{"compound": "Ba3B2N4", "space_group": "Immm, no. 71", "method": "r2SCAN shifted to the HSE06 gap", "refractive index at long wavelengths": 2.05, "electronic permittivity": 4.20, "refractive index at 589 nm": 2.13, "birefringence at long wavelengths": 0.215, "birefringence at 589 nm": 0.264, "onset of direct absorption at 1 per μm [eV]": 2.96}
{"compound": "Pa2O2Se2S", "space_group": "R-3m, no. 166", "method": "r2SCAN+rVV10 shifted to the HSE06 gap", "refractive index at long wavelengths": 3.25, "electronic permittivity": 10.6, "refractive index at 589 nm": 4.11, "birefringence at long wavelengths": 0.068, "birefringence at 589 nm": 0.342, "onset of direct absorption at 1 per μm [eV]": 1.36}
{"compound": "CaSc2O4", "space_group": "Cmcm, no. 63", "method": "r2SCAN shifted to the HSE06 gap", "refractive index at long wavelengths": 1.97, "electronic permittivity": 3.89, "refractive index at 589 nm": 2.01, "birefringence at long wavelengths": 0.039, "birefringence at 589 nm": 0.043, "Abbe number": 39}
{"compound": "PtGa2Br8", "space_group": "C2/m", "method": "r2SCAN+rVV10 shifted to the HSE06 gap", "refractive index at long wavelengths": 1.96, "electronic permittivity": 3.85, "refractive index at 589 nm": 2.02, "birefringence at long wavelengths": 0.167, "birefringence at 589 nm": 0.193, "Abbe number": 20}
{"compound": "CsAg2VO4", "space_group": "I-42m, no. 121", "method": "r2SCAN shifted to the HSE06 gap", "refractive index at long wavelengths": 2.06, "electronic permittivity": 4.23, "refractive index at 589 nm": 2.13, "birefringence at long wavelengths": 0.006, "birefringence at 589 nm": 0.018, "Abbe number": 18}
{"compound": "LiPb2BiSe4", "space_group": "P2/m", "method": "r2SCAN+rVV10 shifted to the HSE06 gap", "refractive index at long wavelengths": 4.23, "electronic permittivity": 17.9, "refractive index at 589 nm": 5.62, "birefringence at long wavelengths": 0.213, "birefringence at 589 nm": 1.523, "onset of direct absorption at 1 per μm [eV]": 0.89}
{"compound": "Ni(O2)2F2", "space_group": "Pca21", "method": "r2SCAN+rVV10 shifted to the HSE06 gap", "refractive index at long wavelengths": 1.73, "electronic permittivity": 3.00, "refractive index at 589 nm": 1.83, "birefringence at long wavelengths": 0.206, "birefringence at 589 nm": 0.272, "Abbe number": 7.8}
{"compound": "LiTl2TbCl6", "space_group": "P21/c, no. 14", "method": "r2SCAN+rVV10 shifted to the HSE06 gap", "refractive index at long wavelengths": 1.92, "electronic permittivity": 3.69, "refractive index at 589 nm": 1.97, "birefringence at long wavelengths": 0.008, "birefringence at 589 nm": 0.009, "Abbe number": 28}
{"compound": "Ac2IF5", "space_group": "Immm, no. 71", "method": "r2SCAN shifted to the HSE06 gap", "refractive index at long wavelengths": 1.74, "electronic permittivity": 3.03, "refractive index at 589 nm": 1.77, "birefringence at long wavelengths": 0.089, "birefringence at 589 nm": 0.099, "Abbe number": 41}
{"compound": "(NH4)2MnCl6", "space_group": "I4/m, no. 87", "method": "r2SCAN+U+rVV10 shifted to the HSE06 gap", "refractive index at long wavelengths": 2.01, "electronic permittivity": 4.03, "refractive index at 589 nm": 2.25, "birefringence at long wavelengths": 0.023, "birefringence at 589 nm": 0.002, "onset of direct absorption at 1 per μm [eV]": 2.39}
{"compound": "GeSbCl", "space_group": "P2/m, no. 10", "method": "r2SCAN+rVV10 shifted to the HSE06 gap", "refractive index at long wavelengths": 2.83, "electronic permittivity": 8.01, "refractive index at 589 nm": 3.50, "birefringence at long wavelengths": 0.640, "birefringence at 589 nm": 1.430, "onset of direct absorption at 1 per μm [eV]": 1.47}
{"compound": "C10H9NO4", "space_group": "P-1, no. 2", "method": "r2SCAN+rVV10 shifted to the HSE06 gap", "refractive index at long wavelengths": 1.88, "electronic permittivity": 3.52, "refractive index at 589 nm": 2.00, "birefringence at long wavelengths": 0.625, "birefringence at 589 nm": 0.842, "onset of direct absorption at 1 per μm [eV]": 3.23}
{"compound": "Ba2CeCo2O6", "space_group": "C2/m, no. 12", "method": "r2SCAN+U shifted to the HSE06 gap", "refractive index at long wavelengths": 2.08, "electronic permittivity": 4.33, "refractive index at 589 nm": 2.18, "birefringence at long wavelengths": 0.079, "birefringence at 589 nm": 0.101, "Abbe number": 12}
{"compound": "C2H5NS", "space_group": "P21/c, no. 14", "method": "r2SCAN+rVV10 shifted to the HSE06 gap", "refractive index at long wavelengths": 1.79, "electronic permittivity": 3.20, "refractive index at 589 nm": 1.84, "birefringence at long wavelengths": 0.315, "birefringence at 589 nm": 0.362, "Abbe number": 22}
{"compound": "K4HfS4", "space_group": "P-1, no. 2", "method": "r2SCAN+rVV10 shifted to the HSE06 gap", "refractive index at long wavelengths": 1.86, "electronic permittivity": 3.48, "refractive index at 589 nm": 1.93, "birefringence at long wavelengths": 0.030, "birefringence at 589 nm": 0.035, "Abbe number": 19}
{"compound": "La2AcPuO8", "space_group": "P2/m, no. 10", "method": "r2SCAN shifted to the HSE06 gap", "refractive index at long wavelengths": 2.32, "electronic permittivity": 5.38, "refractive index at 589 nm": 2.54, "birefringence at long wavelengths": 0.232, "birefringence at 589 nm": 0.278, "onset of direct absorption at 1 per μm [eV]": 2.41}